crystal, space group, system, method, remark, result, experiment
ZrVN2, P3m1, "Nb substituting for Zr (site 1 of 3), 16.7% Nb", r2SCAN, -, average DOS within approximately ±0.4 eV of the Fermi level 0.582 states/eV per atom, -
(100)-oriented Cd2Cu2Ba2S5 surface, "C2/m, monoclinic", d_slab = 13.2 Å, optB88-vdW, doubtful: it includes the strain energy of another functional's geometry, surface energy γ 0.65 J/m2, -
Pt2B, "P63/mmc, hexagonal", -, r2SCAN, -, average DOS within approximately ±0.4 eV of the Fermi level 0.471 states/eV per atom, -
(100)-oriented PdPt2B surface, "Cmcm, orthorhombic", d_slab = 6.7 Å, PBEsol, -, WF 5.29 eV, -
Hf3Si, -, "(100) film, about 11 Å thick, with Ti for the outermost Hf", PBEsol, -, total magnetic moment per atom 0.05 μB/atom, -
alpha-cristobalite GeO2, P41212, -, r²SCAN+rVV10, -, calculated band gap 4.12 eV, "GeO2 (rutile, P42/mnm): optical gap = 5.35 eV (direct-allowed transition)"
Sr3Ag9Zn2, Immm, -, r²SCAN+SOC, -, average DOS within approximately ±0.4 eV of the Fermi level 0.367 states/eV per atom, -
V2AlN, R-3m, "(11-20) surface, 5.7 Å film", HSE06, -, calculated band gap 0.00 eV, -
(100)-oriented wurtzite-derived BeSiN2 surface, -, d_slab = 10.0 Å, HSE06, -, electron affinity χ 2.71 eV, -
(110)-oriented MoV2Ti surface, "Fm-3m, cubic", d_slab = 4.3 Å, PBEsol, -, average DOS within approximately ±0.2 eV of the Fermi level 1.628 states/eV per atom, -
Ga5InP6, "Pmm2, orthorhombic", "neutral vacant gallium site (site 2 of 3), 24-atom supercell", PBEsol, -, calculated largest eigenvalue gap in the neighborhood of the Fermi level 0.980 eV; calculated electronic gap between occupied and empty levels 0.000 eV, -
Nb2AsP, "C2, monoclinic", "silicon substituting for phosphorus (site 2 of 2), 1 out of 9", MACE-MPA-0+D3(BJ) (machine-learned potential), -, ΔE_sub 1.18 eV, -